First-principles data

| Formula | Symmetry | Theory | Plasma energy [eV] | Root-mean-square Fermi velocity [×10⁵ m/s] | ρλ [×10⁻¹⁶ Ω m²] | Minimum plasma frequency [eV] | ħω_p (max) [eV] | Resistivity scaling figure of merit ρλ for the best axis [×10⁻¹⁶ Ω m²] |
|---|---|---|---|---|---|---|---|---|
| silicon monoselenide | C2, #5 | r2SCAN+rVV10 | 0.49 | 2.85 | 618 | 0.27 | 0.59 | 425 |
| Y3BiSb2 | P-3m1, #164 | r2SCAN+rVV10 | 2.26 | 7.19 | 70.8 | 2.23 | 2.27 | 69.8 |
| Ca2Au8Zn3Ga | C222, #21 | r²SCAN | 4.92 | 7.20 | 16.6 | 4.71 | 5.29 | 14.6 |
| Ba3LaCd4 | P4/mmm, #123 | r²SCAN | 3.30 | 4.96 | 23.4 | 2.26 | 3.71 | 18.7 |
| YScPt | P-62m, #189 | r²SCAN | 2.36 | 2.15 | 23.0 | 1.59 | 3.42 | 12.8 |
| CrRhPt4 | Fddd, #70 | r²SCAN | 3.31 | 2.07 | 10.5 | 2.80 | 3.93 | 8.14 |
| Nb4GeC2S | P-6m2 | r²SCAN | 4.71 | 5.25 | 12.6 | 4.65 | 4.73 | 12.1 |
| Bi2MgIrO6 | P21/c | r²SCAN | 0.46 | 1.07 | 270 | 0.37 | 0.53 | 215 |